Simulation summary

RuRhPd2 in R3m / r2SCAN meta-GGA / spectral extent of optical hyperbolicity: 0.00 eV / interband ε2 averaged over 800–2500 nm: 76
MnSbSe2I in C2/m / r2SCAN+rVV10 / Sb-site Vzz: -18.7 ×10²¹ V/m² / electric field gradient asymmetry η at the antimony nucleus: 0.04 / magnitude of the Sb quadrupole coupling constant: 245 MHz / highest Sb NQR frequency: 73.5 MHz / I-site Vzz: -16.3 ×10²¹ V/m² / electric field gradient asymmetry η at the iodine nucleus: 0.06
Cs3NaBe2H8 in P-3m1 / r2SCAN meta-GGA / energy above hull (E_hull): 19 meV atom⁻¹ / E_coh: 2.44 eV/atom / calculated density: 3.10 g/cc
RbAgHgCl5 in C2/c / r2SCAN+rVV10 / DOS(EF): 0.074 per eV per atom
Cs2Cu3HfF12 in R-3m / r2SCAN+U / volume per atom: 17 Å^3/atom
Pt3Au2Ga8 in Cmmm / r2SCAN meta-GGA / enthalpy of formation: -0.4 eV/atom
CaMg4In15 in P4/mmm / r2SCAN meta-GGA / unscreened intraband plasma energy: 7.15 eV / lowest principal unscreened plasma frequency: 6.49 eV / position of the lowest plasmon resonance: 11.35 eV / plasmonic quality factor −ε1/ε2 at 633 nm: 2.4 / solar energy absorption of an opaque layer: 12 % / daylight transmission at 10 nm thickness: 16 %
AlBr2Cl in Amm2 / r2SCAN+rVV10 / energy above hull (E_hull): 56 meV atom⁻¹ / E_coh: 3.40 eV/atom / calculated density: 3.43 g/cc
CaMnGe3 in P63/mmc / r2SCAN meta-GGA / imaginary dielectric function ε2 (interband only) at 0.5 eV: 13 / imaginary dielectric function ε2 (interband only) at 0.75 eV: 16 / imaginary dielectric function ε2 (interband only) at 1 eV: 24 / imaginary dielectric function ε2 (interband only) at 1.25 eV: 33 / imaginary dielectric function ε2 (interband only) at 1.5 eV: 31 / imaginary dielectric function ε2 (interband only) at 2 eV: 26
HfTiCAs in P-3m1 / r2SCAN meta-GGA / elastic shear modulus: 105 GPa / Young's modulus: 264 GPa / Poisson ratio: 0.25 / calculated density: 8.92 g/cc / K: 177 GPa / universal anisotropy: 0.58
Sr2PdAu4Ga3 in P-4m2 / r2SCAN meta-GGA / ⟨V_Bader⟩(Sr): 18.8 Å³ / ⟨V_Bader⟩(Pd): 21.1 Å³ / ⟨V_Bader⟩(Au): 26.2 Å³ / ⟨V_Bader⟩(Ga): 16.7 Å³
LiPuH2Cl8 in P-1 / r2SCAN+rVV10 / net magnetic moment μ: 0.0 μB/atom
Sc2GeAs in R-3m / r2SCAN meta-GGA / reflectance (λ = 450 nm): 41 % / reflectance (λ = 550 nm): 37 % / reflectance (λ = 633 nm): 42 % / reflectance (λ = 650 nm): 45 %
Ce2UOs3 in R-3m / r2SCAN meta-GGA / imaginary dielectric function ε2 (interband only) at 0.5 eV: 69 / imaginary dielectric function ε2 (interband only) at 0.75 eV: 61 / imaginary dielectric function ε2 (interband only) at 1 eV: 53 / imaginary dielectric function ε2 (interband only) at 1.25 eV: 41 / imaginary dielectric function ε2 (interband only) at 1.5 eV: 34 / imaginary dielectric function ε2 (interband only) at 2 eV: 29
α-BaZr(PO4)2 / r2SCAN meta-GGA / E(VB) − E(VB−1): 0.01 eV
Li2RhF6 in P42/mnm / r2SCAN meta-GGA / band gap pressure coefficient: -8.5 meV/GPa / theoretical dE_g/d ln V: 0.48 eV / theoretical hydrostatic deformation potential of the lowest direct gap (dE/d ln V): 0.45 eV / slope of ln(magnetic moment) vs. ln(volume): 0.05 / K: 56.8 GPa